Computed values

GaSb (space group F-43m), substitutional Zn on the Ga site at the Ga-core 30° Shockley partial, Burgers vector 1/6⟨112⟩, line along ⟨110⟩, glide plane (111), core structure: glide set, with its core atoms paired along the line, one defect per 17.3 Å of line by r2SCAN → shortest interatomic distance to Zn at the core in charge state -1 2.65 Å, Löwdin atomic charge of Zn at the dislocation core (defect charge state -1) 1.15 e, separation between the most favourable binding site and the centre of the dislocation core in charge state -1 3.7 Å, excess Voronoi volume of its most stable site in the clean dislocation core, for charge state -1 5.0 %